Simulation summary

DFT-HSE06 gives Y7BBr12 (R-3, #148) a theoretical band-gap energy of 0.00 eV. r²SCAN+rVV10 predicts that Y2S3 (yttrium sulfide) (R-3c, #167) has an electron effective mass in the ab plane of 0.90 m0 and an effective mass of electrons along the crystallographic c axis of 1.5 m0. DFT-r2SCAN gives Sc2Pt4GaSi3 (scandium platinum gallium silicide) (P-4m2, #115) a V/N of 16.4 Å³/atom. DFT-r2SCAN predicts that MgCo6SbAs3 (P-6m2, #187) has a highest spin moment in any atom-centred sphere of 1.18 Bohr magnetons.